Calculations on Al5Ga [P-6m2] with DFT-LDA (remark: doubtful: it includes the strain energy of another functional's geometry) yield a heat of formation of 0.04 eV atom⁻¹.
With HSE06 hybrid DFT, we obtain for Bi3AgSe6 [P-1] a heat of formation of -0.18 eV atom⁻¹.
Calculations on Si3C [P3m1] (P = 12 GPa) with HSE06 hybrid DFT yield a calculated electronic band gap of 0.00 eV.
Calculations on YCuMnGe2 [I-4m2] (+0.75% uniaxial strain along [110]) with HISS yield a calculated electronic band gap of 0.00 eV.
With PET-OMat-S (machine-learned potential), we obtain for Zn2Hg3Se2Te3 [R3m] (remark: without LO-TO splitting) a highest phonon wavenumber at q = 0 (without LO–TO splitting) of 201 cm⁻¹.
With DFT (PBEsol), we obtain for InFeBa2O6 [Fm-3m] (remark: not the ground state; without LO-TO splitting) a highest phonon wavenumber at q = 0 (without LO–TO splitting) of 703 cm⁻¹.
With PET-MAD-S 1.6 (machine-learned potential), we obtain for 1T-palladium diselenide (P = 15 GPa) a minimum optical phonon frequency ω_min at the Γ point (imaginary modes negative) of 124.0 cm⁻¹.
With PET-MAD-S 1.6 (machine-learned potential), we obtain for half-Heusler ScPtSb [F-43m] (-2% biaxial strain in the (110) plane) a volume per atom of 20.9 Å³/atom.